Calculated properties

Task: estimate the r²SCAN with half a core hole result for an O atom (neighbours Ga at 1.90 Å (which has 4 O), Ga at 1.93 Å (5 O), Ga at 2.01 Å (5 O), Zn at 2.05 Å (4 O); 2.34 Å from the defect) at an O vacancy (charge 0; the missing O was bonded to 1 In, 1 Ga and 2 Zn; nearest metals Zn at 1.7 Å, In at 1.7 Å, Zn at 1.8 Å, Ga at 2.4 Å and Ga at 3.6 Å) in amorphous InGaZnO_x (In/Ga/Zn molar ratio 1/4/1) (1 eV broadening, energy scale calibrated to ZnO's measured peak) (remark: not checked against measurements; a learned potential made the glass).
Answer: σ$_{peak}$ (O K-edge absorption, 1st of 4 peaks) 1.59 Mb, O K-edge absorption cross section at the 2nd of 4 peaks 1.15 Mb, photoabsorption cross-section σ at the 3rd of 4 O K-edge peaks 0.66 Mb and O K-edge NEXAFS peak height (absolute cross section, 4th of 4 peaks) 0.64 Mb

Task: estimate the DFT-HSE06 result for a Re-for-Al substitution (Re$_{Al}$) in alpha-Al$_{2}$O$_{3}$ (charge +1, spin 3/2, about C3 symmetry, nucleus: Al with 6 O at 1.85 to 1.98 Å, 3.53 Å from the atom with the most spin, mean of 3 alike) (remark: the isotropic part lacks core polarization).
Answer: smallest-magnitude principal value of the ²⁷Al hyperfine tensor 2.77 MHz, principal ²⁷Al hyperfine coupling of second-largest magnitude 2.85 MHz and aluminum-27 A-tensor principal value with the largest magnitude 4.71 MHz

Q: What does DFT-r2SCAN give for solute Mn atoms in TaN (space group P$\bar{6}$2m) (rich limits set by the pure elements or spontaneous vacancies, ignoring other compounds) (remark: not checked against measurements; may not be converged with the cell's size; this route is in doubt)?
A: The activation energy for interstitial diffusion at equilibrium under Ta-rich conditions, referenced to the most stable site is 7.14 eV and the activation energy for interstitial diffusion at equilibrium under N-rich conditions, referenced to the most stable site is 9.84 eV.

Task: estimate the TASK on r²SCAN geometries result for GaAlAs2 (P-4m2) with Mg on 3.12% of the Al sites (3.4×10²⁰ cm⁻³) (ordered alloy, periodic array of neutral dopants, at the undoped r2SCAN lattice, no spin-orbit coupling) (remark: not checked against measurements).
Answer: calculated host bandgap before doping 1.992 eV

Q: What does DFT-r2SCAN give for Be (space group P63/mmc) (in tension along [2-1-10], other stresses relaxed)?
A: The true tensile stress at 1% strain is 3.07 GPa, the true tensile stress at 2.5% strain is 7.19 GPa, the true tensile stress at 5% strain is 12.8 GPa, the true tensile stress at 7.5% strain is 17.2 GPa, the true tensile stress at 10% strain is 20.2 GPa and the true tensile stress at 12.5% strain is 21.6 GPa.

Q: What does DFT-HSE06 give for an O vacancy with added 2 H near the interface of HfO2 on Ge(001) (0.4 Å into the amorphous HfO2 from interface 1, the upper (001) face of Ge against HfO2) (remark: one site in one model; the passivant doesn't stay bonded at the defect)?
A: The spin-only total magnetic moment of the supercell, charge state +3 is 1 Bohr magnetons and the Hirshfeld spin population of the most spin-polarized atom, Ge, charge state +3 is 0.42 Bohr magnetons.

Q: What does harmonic transition-state theory on r²SCAN+rVV10//rev-vdW-DF2 give for the H-transfer step from adsorbed CCHCHCHC to the Cu(111) surface, CCHCHCHC* → CCHCHCC* + H* (remark: the same calculation in rev-vdW-DF2 missed its lab check on barriers; a much lower path may exist)?
A: The log10 of the site-normalized backward rate constant in s⁻¹ at unit coverages, 300 °C is 2.6.

Q: What does r²SCAN-D4//ωB97X-D3(BJ) give for the gas-phase proton-transfer reaction In(CH$_{3}$)$_{2}$(NH$_{2}$) + NH$_{3}$ → In(CH$_{3}$)(NH$_{2}$)$_{2}$ + CH$_{4}$ (remark: the same calculation in ωB97M-V missed its lab check on activation energies)?
A: The activation enthalpy at 298 K relative to the separated reactants on the singlet surface is 72.5 kJ/mol.

Task: estimate the HSE06 (partly with r²SCAN force constants) + T-matrix and Boltzmann transport result for a Fe-for-C substitution (Fe$_{C}$) in 3C-SiC (space group F$\bar{4}$3m) (charge +3, 3 unpaired electrons, Fe relaxed off the site, like an interstitial beside a vacancy, no free-carrier scattering) (remark: the same calculation in r2SCAN missed its lab check on dopants that give free carriers; the defect's scattering is probably a little low; leaves out scattering by the defect's spin or reorientation; may not be converged in the phonon mesh; rough, as it's largely extrapolated to long waves; from a small supercell, whose images affect the defect strongly).
Answer: phononic thermal conductivity at 300 K with 1 × 10²¹ defects per cubic centimetre 68.3 W m-1 K-1

Q: What does PBE0-D3(BJ)//ωB97X-D3(BJ) give for the gas-phase dissociative ionization e⁻ + MgCl(NEtMe) → MgCl + NEtMe⁺ (rearranged) + 2 e⁻ (remark: not checked against measurements)?
A: The thermodynamic threshold (T = 0 K) is 8.00 eV.

Q: What does DFT-r2SCAN give for an O atom (bonded to 3 In; to 4 In without the defect; 3.89 Å from the defect) at an O vacancy holding two H (charge +2; as one H on metal and a hydroxyl; the missing O was bonded to 1 In and 2 Zn; nearest metals Zn at 1.9 Å, Zn at 2.0 Å, In at 2.2 Å, Zn at 2.7 Å and Zn at 3.1 Å) in amorphous InGaZnO_x (In/Ga/Zn molar ratio 5/1/6) (remark: not checked against measurements; a learned potential made the glass; without the cell's charged background, about 0.2 eV higher per unit of positive charge; with the core hole its sign may differ)?
A: The initial-state contribution to the O 1s binding energy shift from the average over O atoms in the defect-free film is -0.07 eV and the O 1s binding energy shift without final-state effects, relative to the same atom in the absence of the defect is 0.07 eV.

Q: What does DFT-HSE06 give for Ca on Ga's site next to In on Ga's site in beta-Ga2O3 (space group C2/m) (charge +1, spin 1, on the Ga site with 6 O at a mean 2.00 Å and the Ga site with 6 O at a mean 2.00 Å, about C1 symmetry, nucleus: Ga with 6 O at 1.93 to 2.07 Å, 5.26 Å from the atom with the most spin) (remark: the isotropic part lacks core polarization)?
A: The principal value of A(⁶⁹Ga) closest to zero is -21.8 MHz, the intermediate-magnitude principal value of the ⁶⁹Ga hyperfine tensor is -22.3 MHz and the principal value of A(⁶⁹Ga) with the greatest magnitude is -23.0 MHz.

Q: What does r²SCAN ΔSCF on HSE06 geometries give for an O atom (bonded to 3 Al at 1.74 to 1.95 Å; 2.7 Å from the defect's centre; 3.2 Å into the amorphous Al2O3 from the interface) at an O vacancy with added 2 H (charge 0; 0.8 Å into the amorphous Al2O3 from the interface) in a stack of amorphous Al2O3 on amorphous SiO2 (remark: atoms' shifts narrowly missed their lab check; one small model of the interface)?
A: The O 1s core-electron binding energy shift (ΔCEBE), zeroed at the interior average of the amorphous Al$_{2}$O$_{3}$ film without the defect is 0.18 eV.

Task: estimate the DD-RSH-CAM result for Nb on Ge's site in alpha-quartz GeO2 (space group P3121) (remark: this method missed its lab check on levels).
Answer: ZPL for capture of a valence-band hole (initial charge state 0) 6.55 eV, relaxation energy for hole capture in charge state 0 1.38 eV, mean phonon energy of the q → q + 1 hole-capture transition with q = 0 92 meV, lower bound on the Huang–Rhys factor S for hole capture in charge state 0 15.1, classical hole capture barrier from the configuration coordinate diagram (initial charge 0) 4.83 eV and emission peak energy for radiative hole capture in charge state 0 5.17 eV

Q: What does binary-encounter-Bethe (BEB) theory on G0W0 levels//ωB97X-D3(BJ) give for gaseous B(vinyl) (name: vinylboron) (remark: not checked against measurements)?
A: The total electron ionization cross section at 70 eV is 7.25 Å², the total electron ionization cross section at 100 eV is 6.92 Å², the total electron ionization cross section at 200 eV is 5.34 Å², the total electron ionization cross section at 500 eV is 3.07 Å² and the total electron ionization cross section at 1000 eV is 1.85 Å².

Task: estimate the ωB97X-D3(BJ) result for an intermediate of the gas-phase abstraction RhCl3 + GeH3 → RhCl2 + GeH3Cl (doublet, with both the old and the new bonds).
Answer: Rh–Cl distance (bond broken in the reaction) 2.30 angstrom, Mayer bond index of the Rh-Cl bond that the reaction cleaves 0.58, germanium–chlorine distance for the bond that the reaction forms 2.23 angstrom and Ge-Cl MBO (bond formed on reaction) 0.78

Task: estimate the r²SCAN+rVV10 result for a Si dangling bond backed by two O and one Ge near the interface of SiO$_{2}$ on the (001) face of Ge (1.1 Å into the amorphous SiO2 from interface 2, total charge 0, reaction: Si• + HCl → Si-Cl + H) (remark: one path at one site in one model; not checked against measurements).
Answer: forward activation energy 0.28 eV

Task: estimate the optB88-vdW//rev-vdW-DF2 result for the reaction cyclo[C(CH2)CCHCHCH]* → cyclo[CCCHCHCH]* + CH2* on Si-terminated ZrSi2(021) (axes c < a < b) (remark: the same calculation in rev-vdW-DF2 missed its lab check; the barrier may be far too high, as the path may not begin at the reactant's lowest pose).
Answer: E$_{TS}$ − E$_{IS}$, with the adsorbed reactant as initial state 1.43 eV

Q: What does DFT-r2SCAN give for Rh diffusing by the vacancy mechanism in W (space group Pm$\bar{3}$n) (on W's site, paired with a vacancy of W) (remark: this method missed its lab check on differences between solutes)?
A: The Q with thermal equilibrium vacancies is 6.85 eV and the diffusion activation energy at constant vacancy concentration is 3.09 eV.

Q: What does RPBE-D3//r²SCAN+rVV10 give for GaMe3 adsorbed on GaN(10-10), with one NH2 on each top Ga and one H on each top N (coverage 1.01 per nm², intact) (remark: not checked against measurements)?
A: The electronic adsorption energy ΔE$_{ads}$, exothermic negative is -0.99 eV.

Task: estimate the harmonic transition-state theory on optB88-vdW//rev-vdW-DF2 result for surface reaction SiH$_{3}$CH$_{3}$* → CH$_{3}$* + SiH$_{3}$* over Si-terminated tetragonal MoSi$_{2}$(112) pre-covered by 6.5 Br atoms per square nanometre (1.24 nm² cell) (remark: the same calculation in rev-vdW-DF2 missed its lab check on clean surfaces' barriers; the surface itself rearranges; the layer has a lower arrangement that the search missed; the layer rearranges into a higher form than its reference, and a lower one may exist).
Answer: log₁₀ of the forward rate constant k$_{f}$ (s⁻¹) at 200 °C -15.5, log₁₀ of the forward rate constant k$_{f}$ (s⁻¹) at 300 °C -11.0 and log₁₀ of the forward rate constant k$_{f}$ (s⁻¹) at 400 °C -7.8

Task: estimate the PBEsol on r²SCAN geometries result for interstitial Au (Au$_{i}$) diffusion in V$_{2}$AlC (space group P6$_{3}$/mmc) (remark: not checked against measurements).
Answer: migration barrier within the (001) plane 0.30 eV, upper bound on the migration barrier for three-dimensional diffusion 8.44 eV and highest saddle-point energy along the Au diffusion path relative to bulk Au 3.25 eV

Task: estimate the harmonic transition-state theory on RPBE//rev-vdW-DF2 result for Zr–CH$_{3}$CH(CH$_{2}$)CH$_{3}$ bond cleavage in Zr(CH$_{3}$CH(CH$_{2}$)CH$_{3}$)I3* to ZrI$_{3}$* + CH$_{3}$CH(CH$_{2}$)CH$_{3}$* on the Al-terminated (110) surface of D023-ZrAl$_{3}$ (remark: close to its periodic image, so may depend on the cell's size).
Answer: log₁₀ of the forward rate constant k$_{f}$ (s⁻¹) at 200 °C 8.6, log₁₀ of the forward rate constant k$_{f}$ (s⁻¹) at 300 °C 9.4, log₁₀ of the forward rate constant k$_{f}$ (s⁻¹) at 400 °C 9.9 and log10 of the site-normalized backward rate constant in s⁻¹ at unit coverages, 300 °C 5.9

Task: estimate the ωB97M-V/SMD//B3LYP-D4 result for the reaction in water of the H$_{2}$PO$_{4}$⁻ anion with the silicon nitride model compound Si(NH$_{2}$)(OH)$_{2}$-NHSiH$_{3}$ to break the Si–N bond (3 further explicit waters, etchant at 1 mol/L, an alternative to the lowest path found, associative path) (remark: this method missed its lab check; ωB97M-V's Si-N barriers are far below those from measured etch rates).
Answer: activation free energy at 25 °C (largest rise from the reactants or any earlier minimum) 39.0 kJ/mol

Task: estimate the rev-vdW-DF2 result for the band of the skeletal bend at N bonded to two C and Hf (mixed with the skeletal bend at Hf bonded to N and three O; one mode per cell) at the reacting site after the step (O)2Hf(NEtMe)2* + H2O → (O)2Hf(NEtMe)(OH)* + HNEtMe (earlier: Hf(NEtMe)4 binds at O-H and loses NEtMe as HNEtMe, then the grafted group loses NEtMe as HNEtMe to another O-H) on a-SiO$_{2}$ (4.1 OH/nm²) (1.5 nm² cell) (remark: not checked against measurements; one small patch, and a learned potential made the glass; the product may have lower forms).
Answer: infrared intensity I$_{⊥}$ (per cell, field perpendicular to the surface plane) 2.3 km/mol

Task: estimate the r²SCAN on HSE06 geometries result for a Tc-for-Ti substitution (Tc$_{Ti}$) in antiferrodistortive SrTiO$_{3}$ (charge 0, spin 3/2, about C1 symmetry, nucleus: O with 1 Ti at 1.90 Å, 1 Tc at 2.00 Å and 2 Sr at 2.67 to 2.72 Å, 2.0 Å from the atom with the most spin) (remark: some of the distortion may be the host's own).
Answer: ¹⁷O nuclear quadrupole coupling e²Qq/h -2.39 MHz and spin-up minus spin-down electron count in the atom's Voronoi cell 0.079 electrons

Task: estimate the DFT-r2SCAN result for a free-standing 0.64 nm thick (11-20) film of Al3Ir (space group P63/mmc) (3 atomic layers).
Answer: DOS at E$_{F}$ 0.336 states/(eV atom)

Task: estimate the DFT (LDA) result for antipolar o-ZrO$_{2}$ (Pbca) with 3.12% of cation sites occupied by Mg and 3.12% by W (stress-free, one quasi-random Zr30MgWO64 cell) (remark: not checked against measurements).
Answer: relative energy (polar Pca2_1 phase = 0) -13.7 meV per formula unit

Task: estimate the r²SCAN+rVV10//rev-vdW-DF2 result for CH$_{3}$CCH$_{2}$N(CH$_{3}$)CH$_{3}$* dissociation to N(CH$_{3}$)$_{2}$* + CH$_{3}$CCH$_{2}$* on Ni$_{2}$Al$_{3}$(10$\bar{1}$1)-Al (remark: not checked against measurements).
Answer: energy change of the surface reaction, each species adsorbed on its own -0.73 eV

Task: estimate the LAK on r²SCAN geometries result for an O atom (bonded to 3 Ga; 3.22 Å from the defect) at an O vacancy holding two H (charge 0; as two H on metals; the missing O was bonded to 3 Ga; nearest metals Ga at 1.9 Å, Ga at 2.0 Å, Ga at 2.1 Å, Ga at 3.7 Å and Ga at 3.9 Å) in amorphous InGaO_x (In/Ga = 1/5) (remark: such values missed their lab check; a learned potential made the glass).
Answer: ¹⁷O quadrupolar coupling constant C_Q 6.46 MHz

Q: What does B3LYP-D4/C-PCM give for In-As bond oxidation in an aqueous medium with H$_{2}$O$_{2}$ as the oxidizing agent (InAs represented by an In(OH)$_{2}$(H$_{2}$O)-AsH$_{2}$ cluster) (4 further explicit waters, etchant at 1 mol/L, multistep oxidation) (remark: this method missed its lab check; B3LYP-D4 and ωB97M-V disagree, so the saddle may be misplaced; the metal has fewer neighbors than in many solids, so may react far more easily than its film; the metal may hold too few waters; ωB97M-V's barriers on metals are below measured ones)?
A: The G(top) − G(bottom) at 25 °C for the two points that set the ωB97M-V barrier is 92.9 kJ/mol.

Q: What does a mean-field microkinetic model on optB88-vdW//rev-vdW-DF2 (worse than guessing on published processes) give for Mo thermal ALD on Mo(110) with MoOF$_{4}$ as the precursor and H$_{2}$ as the co-reactant (doses: 10 Pa for 2 s then 100 Pa for 10 s, with 5 s purges) (remark: this model missed its lab check; saturation is unsure, as dense layers rebuild the surface; self-limited growth)?
A: The net Mo atom uptake per ALD cycle at 300 °C is 0.54 atoms/nm².